Calculated properties

With r²SCAN, we obtain for MnAl2Si (space group P63/mmc) a crystallographic density Dx of 4.17 g/cm3, a decomposition energy ΔEd (compound minus competing phases) of 58 meV atom⁻¹, an E_coh of 3.96 eV/atom and a total DOS at the Fermi energy of 0.30 per eV per atom.
Calculations on orthorhombic CdNbO3Cl (space group Pnma) with r2SCAN+rVV10, without spin-orbit coupling, over all directions yield a me* of 0.71 m0.
With r²SCAN, we obtain for the (011) surface of KHg(OCN)3 (space group Pnma) a surface energy γ of 0.14 J/m².
Calculations on tetragonal HoMn2Si2 (space group I4/mmm) with r²SCAN (remark: 4f levels left out) yield a theoretical VBM–CBM gap of 0.00 eV.
With a learned potential, harmonic, on a structure that the potential relaxed and DFT didn't, we obtain for monoclinic LaZnC (space group C2/m) a wavenumber of the lowest-lying q = 0 optical phonon computed with an ML potential (negative for an unstable mode) of 75 cm^-1, a highest Γ-point phonon frequency without LO-TO splitting (machine-learning potential) of 1505 cm^-1, a lowest vibrational wavenumber among modes that double the unit cell (machine-learned force field, negative when imaginary) of 39 cm^-1, a frequency of the most unstable phonon mode with a machine-learned interatomic potential (negative, or 0 if all modes are stable) of 0 cm^-1, a maximum phonon frequency (machine-learning potential) of 1510 cm^-1 and an average phonon frequency from a machine-learning interatomic potential of 251 cm^-1.
Calculations on orthorhombic Cd2ZnTe2Se (space group Cmc21) with Boltzmann equation in r2SCAN+rVV10 yield an off-diagonal share of the phonon thermal conductivity at 300 K (r2SCAN including dispersion interactions) of 2.98 %, a κL,max/κL,min at 300 K (r2SCAN, BTE) of 1.14, a worst-direction phonon thermal conductivity kph at 300 K (Boltzmann transport, r2SCAN) of 3.29 W/(m K), a mean relative phonon linewidth at 300 K (dispersion-corrected r2SCAN) of 2.1 % and a Tr(κL)/3 at 300 K from DFT (r2SCAN) and the Boltzmann transport equation of 3.51 W/(m K).
Calculations on tetragonal SrCuF4 (space group I4/mcm) with Boltzmann equation in the hybrid HSE06 yield an off-diagonal share of the lattice thermal conductivity at 300 K in an HSE06 BTE calculation of 10.00 % and an average frequency-normalised phonon broadening at 300 K at the HSE06 level of 3.7 %.
Calculations on a hexagonal ZrFe3Ge2(10-14) slab (space group P63/mmc) with r²SCAN yield a surface energy γ of 1.66 J/m².
Calculations on Cu2SnSe2S (space group Cc) (temperature: 300) with r²SCAN (remark: without scattering by electrons) yield a κL along the highest-κ direction at 300 K (r2SCAN, BTE) of 6.73 W/(m K), a direction-averaged phonon thermal conductivity of the isotopically pure crystal at 300 K from the Boltzmann transport equation with r2SCAN of 6.35 W/(m K), a BTE-calculated LTC along the a axis at 300 K using r2SCAN of 6.73 W/(m K), a κph(300 K) parallel to b from the Peierls–Boltzmann equation at the r²SCAN level of 6.02 W/(m K) and a κL,c(300 K) from DFT (r2SCAN) + phonon BTE of 6.27 W/(m K).
Calculations on Cu2ZnSiSe3S (space group P1) with r2SCAN+rVV10 yield a K0 of 78 GPa.
With an independent-particle absorption spectrum with spin-orbit coupling (r2SCAN, with HSE06's shift), we obtain for KCaSiO3(OH) (space group P21) (gap: HSE06, wavelength: 589, thickness: 500) a theoretical blueshift of the optical absorption onset from the electronic band gap, spin–orbit effects included of 0.88 eV, a refractive index at 589 nm including spin-orbit coupling of 1.63 and a birefringence Δn at 589 nm including spin-orbit coupling of 0.017.
With r²SCAN, we obtain for orthorhombic calcium titanate a κL along the highest-κ direction at 300 K (r2SCAN, BTE) of 3.46 W/(m K).